When trigonal B2Ca3Pd9Sn (P-3m1) is calculated with mBEEF, the electronic density of states near the Fermi level (within about 0.4 eV) is 0.314 states/eV per atom.
We ran PBEsol on Pt replacing Ge in hexagonal GeMn3 (P63/mmc) (1 out of 6) and found that its electronic density of states near the Fermi level (within about 0.4 eV) is 1.204 states/eV per atom, its spin polarization ratio near the Fermi energy is 38.32 %, its net magnetic moment of the simulation cell (spin only) is 19.97 Bohr magnetons and its maximum site-projected spin moment is 1.535 Bohr magnetons.
We ran r2SCAN on Pb replacing Ga in trigonal Al5Ga (P-3m1) (1 out of 4) and found that its electronic density of states near the Fermi level (within about 0.4 eV) is 0.396 states/eV per atom.
When Si replacing Be in γ-BeCu (1 out of 16) is calculated with r2SCAN+rVV10, the electronic density of states near the Fermi level (within about 0.4 eV) is 0.235 states/eV per atom.
When Ir replacing Si in B20 NiSi (P213) (1 out of 16) is calculated with r2SCAN+SOC, the electronic density of states near the Fermi level (within about 0.4 eV) is 0.322 states/eV per atom.
When a neutral vacancy on the Co sublattice (site 1 of 3) in orthorhombic Co5Ge (Cmmm) (36-atom simulation cell) is calculated with r2SCAN, the electronic density of states near the Fermi level (within about 0.4 eV) is 0.762 states/eV per atom, the spin polarization ratio near the Fermi energy is -58.10 %, the net magnetic moment of the simulation cell (spin only) is 49.78 Bohr magnetons and the maximum site-projected spin moment is 1.927 Bohr magnetons.
When Al replacing Zn in monoclinic NSc2TiZn (P2/m) (1 out of 6) is calculated with HSE06, the electronic density of states near the Fermi level (within about 0.4 eV) is 0.359 states/eV per atom.
When neutral antisite Ti on the Ga sublattice (next to 8 Ga and 4 Ti) in tetragonal Ga6NbTi (P4/mmm) (32-atom simulation cell) is calculated with r2SCAN, the electronic density of states near the Fermi level (within about 0.4 eV) is 0.293 states/eV per atom.
We ran rev-vdW-DF2 on a neutral vacancy on the Cs sublattice in tetragonal CsCu4S3 (P4/mmm) (32-atom simulation cell) and found that its electronic density of states near the Fermi level (within about 0.4 eV) is 0.553 states/eV per atom.
When neutral interstitial B in rhombohedral C2TaZr (R-3m) (32-atom simulation cell) is calculated with LDA, the electronic density of states near the Fermi level (within about 0.4 eV) is 0.283 states/eV per atom.
We ran OFR2 on a neutral Te vacancy in Ag3Te (Pm-3m) (32-atom cell) and found that its electronic density of states near the Fermi level (within about 0.4 eV) is 0.262 states/eV per atom.
We ran r2SCAN+SOC on Sn replacing Si in tetragonal LaRhScSi2 (I-4m2) (1 out of 10) and found that its electronic density of states near the Fermi level (within about 0.4 eV) is 0.406 states/eV per atom.
We ran HISS on ZrTi7C4 (Pm) and found that its electronic density of states near the Fermi level (within about 0.4 eV) is 0.473 states/eV per atom.
When Mn substituting for V in CaVB4 (P6/mmm) (1 in 4) is calculated with PBEsol (remark: doubtful: the average over energy may be far from the value at the Fermi level itself, and can even change the other way), the electronic density of states near the Fermi level (within about 0.4 eV) is 0.366 states/eV per atom.
When a neutral vacancy on the Co sublattice in tetragonal CoMnV6 (P4/mmm) (32-atom simulation cell) is calculated with r2SCAN+rVV10, the electronic density of states near the Fermi level (within about 0.4 eV) is 1.009 states/eV per atom.
We ran HISS on a neutral vacancy on the Si sublattice in hexagonal AuC2Nb4Si (P-6m2) (32-atom simulation cell) and found that its electronic density of states near the Fermi level (within about 0.4 eV) is 0.361 states/eV per atom.
We ran HSE12s on Te replacing B in tetragonal B2V3 (P4/mbm) (1 out of 12) and found that its electronic density of states near the Fermi level (within about 0.4 eV) is 0.262 states/eV per atom.
We ran HSE06 on Cu replacing Pd in tetragonal AlNiPPd4 (P4/mmm) (1 out of 16) and found that its electronic density of states near the Fermi level (within about 0.4 eV) is 0.180 states/eV per atom.
We ran PBEsol on neutral antisite Au on the Sr sublattice in tetragonal AuSbSr2 (P4/mmm) (32-atom simulation cell) and found that its electronic density of states near the Fermi level (within about 0.4 eV) is 0.329 states/eV per atom.
We ran LDA on Pt replacing Pd in tetragonal Hf4IrPd (P4/mcc) (1 out of 4) and found that its electronic density of states near the Fermi level (within about 0.4 eV) is 1.116 states/eV per atom.
We ran r2SCAN on a neutral Ti interstitial in Ti6FeIn2 (P-62m) (27-atom cell) and found that its electronic density of states near the Fermi level (within about 0.4 eV) is 1.049 states/eV per atom.
When Co replacing Pt in rhombohedral Al4Pt2Ru (R-3m) (1 out of 8) is calculated with r2SCAN+rVV10, the electronic density of states near the Fermi level (within about 0.4 eV) is 0.359 states/eV per atom.
When monoclinic B3Si2Ti5 (C2/m) is calculated with HSE06, the electronic density of states near the Fermi level (within about 0.4 eV) is 0.355 states/eV per atom.
We ran r2SCAN on neutral antisite Co on the Ni sublattice (next to 8 Cu and 4 Ni) in tetragonal CoCu4Ni3 (P-4m2) (32-atom simulation cell) and found that its electronic density of states near the Fermi level (within about 0.4 eV) is 0.790 states/eV per atom, its spin polarization ratio near the Fermi energy is -57.11 %, its net magnetic moment of the simulation cell (spin only) is 14.65 Bohr magnetons and its maximum site-projected spin moment is 2.005 Bohr magnetons.